First-principles data

Formula	Space group	Method	Result
MoRh2Pt	Ama2, #40	DFT-r2SCAN	resistivity–mean free path product along the worst axis 16.8 ×10⁻¹⁶ Ω m²
La2MnAgC	P4/mmm	DFT-r2SCAN	resistivity–mean free path product along the worst axis 38.2 ×10⁻¹⁶ Ω m²
Ba2ZnAl2	Immm, #71	DFT-r2SCAN	resistivity–mean free path product along the worst axis 165 ×10⁻¹⁶ Ω m²; spin polarization of the current 9 %
SrCuSn2Se4	Cmcm, #63	r2SCAN+rVV10	resistivity–mean free path product along the worst axis 60.8 ×10⁻¹⁶ Ω m²
Ni5Cu5Zn2	C2/m, #12	DFT-r2SCAN	resistivity–mean free path product along the worst axis 14.9 ×10⁻¹⁶ Ω m²
Na2Pt3In	R-3m, #166	DFT-r2SCAN	resistivity–mean free path product along the worst axis 16.3 ×10⁻¹⁶ Ω m²
BaPt2Au	R-3m, #166	DFT-r2SCAN	resistivity–mean free path product along the worst axis 82.5 ×10⁻¹⁶ Ω m²
SrCu2SbAs	P4/nmm, #129	DFT-r2SCAN	resistivity–mean free path product along the worst axis 62.6 ×10⁻¹⁶ Ω m²
InSn4Te5	R-3m, #166	r2SCAN+rVV10	resistivity–mean free path product along the worst axis 37.3 ×10⁻¹⁶ Ω m²
ScHf3Sn2C2	P3m1, #156	DFT-r2SCAN	resistivity–mean free path product along the worst axis 31.1 ×10⁻¹⁶ Ω m²
Zr2VZn	P4/mmm, #123	DFT-r2SCAN	resistivity–mean free path product along the worst axis 41.7 ×10⁻¹⁶ Ω m²
Sr2Rh3IrGa4	P-4m2, #115	DFT-r2SCAN	resistivity–mean free path product along the worst axis 49.0 ×10⁻¹⁶ Ω m²